Simulation summary

| crystal | case | theory | remark | result |
|---|---|---|---|---|
| gaseous VBr2 | name: vanadium dibromide | ωB97M-V//ωB97X-D3(BJ) | - | V 3d share of the extra electron's orbital in the relaxed anion 88 %; Br 4p share of the extra electron's orbital in the relaxed anion 10 %; root-mean-square radius of the extra electron's orbital in the relaxed anion 1.3 Å |
| gaseous V(O)H3 | name: trihydridooxovanadium | ωB97M-V//ωB97X-D3(BJ) | - | V 3d share of the extra electron's orbital in the relaxed anion 88 %; H 1s share of the extra electron's orbital in the relaxed anion 7 %; root-mean-square radius of the extra electron's orbital in the relaxed anion 1.1 Å |
| gaseous V(OiPr)3 | name: triisopropoxovanadium | ωB97M-V//ωB97X-D3(BJ) | - | V 3d share of the extra electron's orbital in the relaxed anion 82 %; V 4s share of the extra electron's orbital in the relaxed anion 11 %; O 2p share of the extra electron's orbital in the relaxed anion 4 %; root-mean-square radius of the extra electron's orbital in the relaxed anion 1.3 Å |
| gaseous VEtCl3 | name: trichloro(ethyl)vanadium | ωB97M-V//ωB97X-D3(BJ) | - | V 3d share of the extra electron's orbital in the relaxed anion 80 %; Cl 3p share of the extra electron's orbital in the relaxed anion 16 %; root-mean-square radius of the extra electron's orbital in the relaxed anion 1.3 Å |
| gaseous V(NH2)2 | name: diamidovanadium | ωB97M-V//ωB97X-D3(BJ) | a ground state's spin is unsure; the ion may have a lower form | V 3d share of the extra electron's orbital in the relaxed anion 61 %; V 4s share of the extra electron's orbital in the relaxed anion 30 %; share of the extra electron's orbital in the relaxed anion that lies outside the free atoms' occupied shells 6 %; root-mean-square radius of the extra electron's orbital in the relaxed anion 2.0 Å |
| gaseous V(SiH3)3 | name: tris(silyl)vanadium | ωB97M-V//ωB97X-D3(BJ) | - | V 3d share of the extra electron's orbital in the relaxed anion 73 %; Si 3p share of the extra electron's orbital in the relaxed anion 15 %; H 1s share of the extra electron's orbital in the relaxed anion 5 %; Si 3s share of the extra electron's orbital in the relaxed anion 4 %; root-mean-square radius of the extra electron's orbital in the relaxed anion 1.6 Å |
| gaseous VCl3(OEt) | name: trichloro(ethoxo)vanadium | ωB97M-V//ωB97X-D3(BJ) | - | V 3d share of the extra electron's orbital in the relaxed anion 72 %; Cl 3p share of the extra electron's orbital in the relaxed anion 18 %; O 2p share of the extra electron's orbital in the relaxed anion 7 %; share of the extra electron's orbital in the relaxed anion that lies outside the free atoms' occupied shells 4 %; root-mean-square radius of the extra electron's orbital in the relaxed anion 1.4 Å |
| gaseous V(NMe2)3 | name: tris(dimethylamido)vanadium | ωB97M-V//ωB97X-D3(BJ) | - | V 3d share of the extra electron's orbital in the relaxed anion 76 %; V 4s share of the extra electron's orbital in the relaxed anion 20 %; root-mean-square radius of the extra electron's orbital in the relaxed anion 1.4 Å |
| gaseous VOCl3 | name: trichlorooxovanadium | ωB97M-V//ωB97X-D3(BJ) | - | V 3d share of the extra electron's orbital in the relaxed anion 72 %; Cl 3p share of the extra electron's orbital in the relaxed anion 23 %; root-mean-square radius of the extra electron's orbital in the relaxed anion 1.4 Å |